Simulation summary

| Compound | Space group | Case | Theory | Remark | Result |
|---|---|---|---|---|---|
| bare non-crystalline InGaZnO4 | - | surface Zn atom (bonded to 2 O, and to C of the adsorbate; 1.4 Å below the adsorbate-free surface's top heavy atom) beside the adsorbed product of the step AlMe2* → AlMe* + Me* (earlier: AlMe3 monomer dissociates at its bond to Me), coverage 0.86 per nm² | HSE06 ΔSCF on r2SCAN+rVV10 geometries | its lab check passed, but had no case like this; one small patch, and a learned potential made the glass; its calibration, in a metal, may not carry over; the product may have lower forms | Zn 2p3/2 core ionization energy (relative to the vacuum level of the surface with no adsorbate, calibrated using one experimental peak) 1027.58 eV |
| zinc(II) selenide | - | W incorporated on the Zn sublattice (W_{Zn}) | DD-RSH-CAM | - | maximum stable charge state, q_max 2 e |
| Ru(0001), with a quarter layer of O in hcp hollows (2×2) | - | surface Ru atom (bonded to H and 9 Ru, and to C of the adsorbate; 1.2 Å below the adsorbate-free surface's top heavy atom) beside reacted AlHMe2 (split into CH4Al (on O and Ru) and CH3 (on Ru)), coverage 0.99 per nm² | r2SCAN on r2SCAN+rVV10 geometries | other products may be lower | Bader charge on Ru in the ground state 0.08 e; Ru Bader charge (core-hole state, incl. hole charge) -0.21 e |
| α-quartz silicon dioxide | - | B incorporated on the Si sublattice (B_{Si}), charge +1, spin 1, about C2 symmetry, nucleus: O with 1 B at 1.47 Å and 1 Si at 1.69 Å, with the most spin, mean of 2 alike | PBEsol on HSE06 geometries | a lower, rearranged state exists; HSE06, which gave the structure, may spread the hole too far | isotropic hyperfine interaction with the oxygen-17 nucleus -8.93 MHz; ¹⁷O anisotropic hfi parameter (A∥ − a)/2 -31.5 MHz; ¹⁷O quadrupolar coupling constant CQ 7.08 MHz; spin-up minus spin-down electron count in the atom's Voronoi cell 0.429 electrons |
| isolated neutral F–Br atom pair | - | lowest electronic state found | scalar-relativistic r2SCAN | - | HOMO energy at 1 Å -5.16 eV; HOMO energy at 1.1 Å -5.47 eV; HOMO energy at 1.2 Å -5.83 eV; HOMO energy at 1.3 Å -6.23 eV; HOMO energy at 1.4 Å -6.61 eV; HOMO energy at 1.5 Å -6.97 eV |
| SiMeCl3 adsorbed on Si(100)-(2×1), with one OH and one H on each dimer, and every OH on the same side of the row | - | coverage 0.85 per nm², intact | r2SCAN+rVV10 | the clean slab may have lower forms | shortest O-H···Cl hydrogen bond length, from surface H to acceptor Cl 2.58 Å; largest adsorption-induced change in Si-Cl bond length 0.014 Å; largest adsorption-induced change in Si-C bond length -0.005 Å; largest adsorption-induced change in C-H bond length 0.001 Å |
| amorphous In-Ga-Zn oxide (In:Ga:Zn = 2:1:1) | - | H atom (neighbours Ga at 1.63 Å (which has 3 O), Ga at 1.79 Å (4 O); nearest O at 2.41 and 2.48 Å) at an O vacancy holding one H (charge -1; as H on metal; the missing O was bonded to 2 Ga and 1 Zn; nearest metals Ga at 1.7 Å, Ga at 1.9 Å, Zn at 2.4 Å, Ga at 2.6 Å and Ga at 3.7 Å) | HSE06 on r2SCAN geometries | such values missed their lab check, which had only other elements; a learned potential made the glass; the structure isn't a minimum in HSE06; metals trap two of the electrons, and in HSE06 such forms are almost never as stable as charge +1 | ²H quadrupolar coupling constant (C_Q) 0.096 MHz; quadrupole asymmetry parameter η 0.07 |
| Mo | Im-3m | free-standing 0.67 nm thick (110) film, 3 atomic layers, with 7.1 N atoms/nm² adsorbed in an ordered layer on the top face | PBEsol on rescaled r2SCAN geometries | not checked against measurements | energy of adsorption per nitrogen atom from 1/2 N2, negative when bound, neglecting zero-point vibrations -1.79 eV |
| amorphous 10:1:1 indium-gallium-zinc oxide | - | O atom (bonded to 4 In at 2.10 to 2.58 Å), defect-free, quenched sample 2 | LAK on r2SCAN geometries | such values missed their lab check; a learned potential made the glass | ¹⁷O quadrupole coupling C_Q (eQV_zz/h) -2.77 MHz |
| CaF2 | Fm-3m | interstitial As | r²SCAN | this charge state isn't settled | Bader charge of the As atom in charge state -2 -1.23 e; Bader charge of the As atom in charge state -3 -1.90 e |
| splitting of surface-bound SiF into adsorbed fluorine and silicon atoms on Rh(211) | - | - | r2SCAN+rVV10//rev-vdW-DF2 | the same calculation in rev-vdW-DF2 missed its lab check; the slab's lower magnetic state isn't used | activation energy from the adsorbed reactant 1.93 eV |
| amorphous Si3N4 with 4.3 NH2 and 4.3 NH per nm², carrying the product of N-H* + MoCl5 → N-MoCl4* + HCl | - | reaction MoCl4* + H2 → MoHCl3* + HCl, 1.16 nm² cell | r2SCAN+rVV10 | not checked against measurements; its edge-sharing tetrahedra may be unusually reactive; one patch of a glass that a learned potential made; the precursor's own reaction is doubtful; the slab has a lower form | activation energy from the adsorbed state 0.92 eV; transition-state energy relative to the separated reactants 0.84 eV; overall reaction energy, separated reactants to separated products 0.94 eV; net reaction energy with reactants and products at infinite separation and the surface annealed 0.68 eV |